AlAs3S5Cl4 in P21/m; r2SCAN+rVV10; occupation n_3p per Al atom: 1.5; occupation n_4s per As atom: 1.8; barycentre of the filled part of the As 4s band referenced to the valence band edge E_v: -9.80 eV; occupation n_4p per As atom: 2.7; occupation n_3p per S atom: 4.3; occupation n_3p per Cl atom: 5.5
WKRb2F6 in Fm-3m; r2SCAN+U shifted to the HSE06 gap; n(0): 1.50; ion-clamped dielectric constant: 2.24; refractive index n (λ = 589 nm): 1.51; energy at which direct absorption first reaches 1 per micrometre: 6.22 eV; calculated absorption onset relative to the band gap: 3.65 eV; energy at which direct absorption first reaches 10 per micrometre: 7.40 eV
FeNb2O6 in P42/mnm; r2SCAN+U; density ρ: 5.36 g/cm³
Sc2AlCrS6 in R3; r²SCAN; size of the Cr NMR quadrupolar coupling C_Q: 1.84 MHz; highest nuclear quadrupole resonance frequency of chromium: 0.919 MHz